First-principles data

Within rev-vdW-DF2, RuO₂* on mixed Ru/Si-terminated RuSi(110) (CsCl structure) (remark: this method missed its lab check; the surface itself rearranges) is found to have an E_ad (negative = bound) of -4.96 eV and a formation energy relative to Ru(s), H₂O(g) and H₂(g) of 1.07 eV.

Within RPBE//rev-vdW-DF2, CoI₂ on Co/Si-terminated CoSi(100) (remark: the same calculation in rev-vdW-DF2 missed its lab check) is found to have an E_ad (negative = bound) of -2.97 eV and a formation energy relative to Co(s), HI(g) and H₂(g) of -2.48 eV.

Within rev-vdW-DF2//r2SCAN+rVV10, Ti(OiPr)4 adsorbed on bare AlN(10-10) (coverage 0.59 per nm², intact) (remark: not checked against measurements) is found to have an energy of adsorption, negative when adsorption is favorable of -4.96 eV.

MoOCl₂ adsorbed on the Mo (110) facet was studied in rev-vdW-DF2 (remark: this method missed its lab check; some starts fell apart, so it may be short-lived), where its E_ad (negative = bound) equals -5.08 eV and its ΔE_form (ref. Mo(s), HCl(g), H₂O(g), H₂(g)) equals -4.00 eV.

Within RPBE-D3//r2SCAN+rVV10, O₃ adsorbed on the bare a-InGaZnO₄ surface (a = amorphous) (adsorbed without dissociation, 0.86/nm²) (remark: not checked against measurements; the gap nearly closes, so it's sensitive to the cell and method; one small patch, and a learned potential made the glass) is found to have an energy of adsorption, negative when adsorption is favorable of -0.60 eV.

SiF₂ on fluorinated monoclinic HfO₂(1̄11) with 18.3 F/nm² (adsorbed without dissociation, 0.76/nm²) was studied in r2SCAN+rVV10 (remark: not checked against measurements; the surface is metastable, as it has a lower form; a bond of the surface opens), where its energy of adsorption, negative when adsorption is favorable equals -0.97 eV.

Within vdW-DF2, (2,4-dimethylpentadienyl)(ethylcyclopentadienyl)ruthenium adsorbed on bare Cu(111) (coverage 0.67 per nm², intact) (remark: the same calculation in r2SCAN+rVV10 missed its lab check) is found to have an energy of adsorption, negative when adsorption is favorable of -0.69 eV.

Within rev-vdW-DF2, Si(nPr)(OMe)3 adsorbed on W(110), with half a layer of O in threefold hollows (2×1) (coverage 0.59 per nm², intact) (remark: not checked against measurements) is found to have an energy of adsorption, negative when adsorption is favorable of -1.34 eV.

Within rev-vdW-DF2, SiH(NMe2)3 adsorbed on Ru(0001), with a full layer of H in fcc hollows (coverage 0.99 per nm², intact) (remark: not checked against measurements) is found to have an energy of adsorption, negative when adsorption is favorable of -0.66 eV.

Within HSE06-D3//r2SCAN+rVV10, SiH₃(NiPr₂)/wz-ZnO(101̄0), hydroxylated (terminal OH: 3.0 nm⁻², bridging OH: 3.0 nm⁻², H₂O: 3.0 nm⁻²) (adsorbed without dissociation, 0.75/nm²) (remark: not checked against measurements; at best metastable, as a reacted form is lower in r2SCAN+rVV10) is found to have an energy of adsorption, negative when adsorption is favorable of -0.65 eV.

CH₄ on 4H-polytype SiC(0001) whose top Si atoms each carry one H (adsorbed without dissociation, 1.02/nm²) was studied in rev-vdW-DF2//r2SCAN+rVV10 (remark: not checked against measurements), where its energy of adsorption, negative when adsorption is favorable equals -0.09 eV.

OH adsorbed on Si(100)-(2×1), with one OH and one H on each dimer, and every OH on the same side of the row (adsorbed without dissociation, 0.85/nm²) was studied in HSE06-D3//r2SCAN+rVV10 (remark: not checked against measurements; at best metastable, as a reacted form is lower in r2SCAN+rVV10; a bond of the surface opens), where its energy of adsorption, negative when adsorption is favorable equals -2.61 eV.

Within RPBE-D3//r2SCAN+rVV10, SiMe3(OH) adsorbed on fluorinated α-Al2O3(0001), with 15.3 bridging F per nm² (coverage 0.73 per nm², intact) (remark: not checked against measurements) is found to have an energy of adsorption, negative when adsorption is favorable of -0.35 eV.

Si(OEt)4 adsorbed on bare C54-TiSi2(001) (adsorbed without dissociation, 0.64/nm²) was studied in optB88-vdW (remark: not checked against measurements; the thin slab distorts; the surface is metastable, as it has a lower form), where its energy of adsorption, negative when adsorption is favorable equals -2.09 eV.

EtOH adsorbed on bare α-quartz SiO2(0001), closed by siloxane bridges (adsorbed without dissociation, 0.70/nm²) was studied in ωB97M-V//r2SCAN+rVV10 (remark: not checked against measurements), where its energy of adsorption, negative when adsorption is favorable equals -0.31 eV.

Within r2SCAN+rVV10, HF/GaN(101̄0)-(NH₂,H) with one NH₂ on every top Ga and one H on every top N (adsorbed without dissociation, 1.01/nm²) (remark: not checked against measurements; at best metastable, as a reacted form is lower in r2SCAN+rVV10) is found to have an energy of adsorption, negative when adsorption is favorable of -0.65 eV.

Within optB88-vdW//rev-vdW-DF2, Si-terminated Mo₃Si(110) with an adsorbed Cl atom (remark: the same calculation in rev-vdW-DF2 missed its lab check) is found to have an E_ad (negative = bound) of -3.31 eV and a formation energy relative to HCl(g) and H₂(g) of -1.11 eV.

CH₃CHCH₂ adsorbed on the Rh (211) facet was studied in r2SCAN+rVV10//rev-vdW-DF2 (remark: the same calculation in rev-vdW-DF2 missed its lab check; the slab's lower magnetic state isn't used), where its E_ad (negative = bound) equals -1.95 eV and its formation energy relative to CH₄(g) and H₂(g) equals 1.21 eV.

Zr(NEtMe)4 adsorbed on amorphous Si3N4 with 4.3 NH2 and 4.3 NH per nm² (coverage 0.43 per nm², intact) was studied in HSE06-D3//r2SCAN+rVV10 (remark: not checked against measurements; one small patch, and a learned potential made the glass; the surface is metastable, as it has a lower form; a bond of the surface opens), where its energy of adsorption, negative when adsorption is favorable equals -1.78 eV.

Within vdW-DF2, Al(NMe2)3 adsorbed on bare cubic TaN(100), distorted (coverage 0.65 per nm², intact) (remark: the same calculation in r2SCAN+rVV10 missed its lab check; the clean slab has a lower form in this method; the thin slab distorts; counts from the monomer, though the vapour can be largely dimers; the surface is metastable, as it has a lower form) is found to have an energy of adsorption, negative when adsorption is favorable of -2.94 eV.

SiMe2(NMe2)2 adsorbed on Si0.5Ge0.5(100)-(2×1), with one Cl on each dimer atom (adsorbed without dissociation, 0.82/nm²) was studied in rev-vdW-DF2//r2SCAN+rVV10 (remark: not checked against measurements; the gap nearly closes, so it's sensitive to the cell and method; one random arrangement of the alloy), where its energy of adsorption, negative when adsorption is favorable equals -0.42 eV.

adsorbed CH₂CCH₂ on the Mo–Si-terminated t-MoSi₂(110) surface (t = tetragonal) was studied in r2SCAN+rVV10//rev-vdW-DF2 (remark: the same calculation in rev-vdW-DF2 missed its lab check), where its E_ad (negative = bound) equals -2.63 eV and its formation energy relative to CH₄(g) and H₂(g) equals 2.57 eV.

Within ωB97M-V//r2SCAN+rVV10, acetic acid adsorbed on fluorinated rutile SnO2(110), with 4.7 terminal F and 4.7 bridging F per nm² (adsorbed without dissociation, 0.78/nm²) (remark: not checked against measurements; depends on the slab's thickness) is found to have an energy of adsorption, negative when adsorption is favorable of -0.95 eV.

Within RPBE-D3//r2SCAN+rVV10, (3-aminopropyl)triethoxysilane adsorbed on hydroxylated anatase TiO2(001), with 4.7 terminal OH per nm² (coverage 0.78 per nm², intact) (remark: not checked against measurements; the real surface's reconstruction is left out) is found to have an energy of adsorption, negative when adsorption is favorable of -1.81 eV.